Calculations on a Mg2Si2Sm(111) slab in P4/mmm, No. 123 with r2SCAN yield a surface energy of 1.0 J/m².

With r²SCAN+rVV10, we obtain for a B2Ir3La(11-21) slab in P6/mmm, No. 191 a surface energy of 2.1 J/m².

Calculations on a HgPt2Sc2(001) slab in Pmmn, No. 59 with r²SCAN+rVV10 yield a surface energy of 0.7 J/m².

With r2SCAN, we obtain for a Ruddlesden-Popper HfO4Sr2(100) slab in I4/mmm, No. 139 a surface energy of 1.0 J/m².

With r2SCAN, we obtain for an As4CsNaPd4(001) slab in P4/mmm, No. 123 (alternative termination) a surface energy of 0.5 J/m².

Calculations on a Lu4N4OY(100) slab in I4/m, No. 87 with PBE yield a surface energy of 1.5 J/m².

With PBE, we obtain for a BaLaRh4(100) slab in F-43m, No. 216 (alternative termination) a surface energy of 1.2 J/m².

With r²SCAN+rVV10, we obtain for a Cl4LiTl(21-3) slab in P21/c, No. 14 a surface energy of 0.2 J/m².

With r²SCAN+rVV10, we obtain for a BInLa3(210) slab in Pm-3m, No. 221 a surface energy of 1.0 J/m².

With PBE, we obtain for a tungsten diphosphide(021) slab in Cmc21, No. 36 a surface energy of 1.5 J/m².

With r2SCAN, we obtain for a GePtRh(110) slab in Pnma, No. 62 a surface energy of 1.6 J/m².

With r2SCAN, we obtain for the (001) surface of BaRh2Si2 in I4/mmm (another cut) a surface energy of 1.0 J/m².

With r2SCAN, we obtain for an AsBeNb4(100) slab in P4/mcc, No. 124 a surface energy of 1.9 J/m².

With r2SCAN, we obtain for an AlOs2Ta(110) slab in Fm-3m, No. 225 a surface energy of 3.1 J/m².

With optB86b-vdW, we obtain for a bismuth iodide(021) slab in Cmcm, No. 63 (remark: perhaps lowered by a distortion) a surface energy of 0.1 J/m².

Calculations on a CuPrSi(10-12) slab in P63/mmc, No. 194 with r2SCAN yield a surface energy of 1.2 J/m².

With r2SCAN, we obtain for the (10-11) surface of Nd2BeTiO6 in R-3 a surface energy of 1.0 J/m².

Calculations on a potassium nitrite(110) slab in Imm2, No. 44 with r²SCAN+rVV10 yield a surface energy of 0.2 J/m².

With r²SCAN+rVV10, we obtain for a HRuTa(001) slab in Pmma, No. 51 (alternative termination) a surface energy of 1.9 J/m².

Calculations on a Cl2F5Pb2Tl(001) slab in C2/m, No. 12 with r²SCAN+rVV10 yield a surface energy of 0.2 J/m².

Calculations on the (0001) surface of Ti2CO2 in P-3m1 with r²SCAN+rVV10 yield a surface energy of 0.2 J/m².

With r²SCAN+rVV10, we obtain for a Ru8Th3Y5(110) slab in Pm-3m, No. 221 a surface energy of 1.8 J/m².

Calculations on an AuSiY(0001) slab in P63mc, No. 186 with PBE yield a surface energy of 1.4 J/m².

With r²SCAN+rVV10, we obtain for a MgNi2Sb(110) slab in Fm-3m, No. 225 (spin polarisation off) a surface energy of 1.1 J/m².

With PBE, we obtain for a NbRh5(0001) slab in R-3m, No. 166 a surface energy of 2.0 J/m².

With r2SCAN, we obtain for a N2OsTc4Ti(10-11) slab in P-6m2, No. 187 a surface energy of 3.0 J/m².

With r2SCAN, we obtain for a Ba2PdPt2(021) slab in Cmce, No. 64 a surface energy of 0.7 J/m².

Calculations on the (001) surface of Zr3V2As3 in P4/nmm with r²SCAN+rVV10 yield a surface energy of 0.7 J/m².

Calculations on the (10-12) surface of C14 CeOs2 in P63/mmc with PBE yield a surface energy of 1.8 J/m².

With PBE, we obtain for an InIrLa3(110) slab in Pm-3m, No. 221 (alternative termination) (remark: perhaps lowered by a distortion) a surface energy of 0.7 J/m².

With r2SCAN, we obtain for a BaGa2Ni(111) slab in Cmcm, No. 63 (spin polarisation off) a surface energy of 0.8 J/m².

With r2SCAN, we obtain for an AcB2C2Th(011) slab in P2/m, No. 10 a surface energy of 0.9 J/m².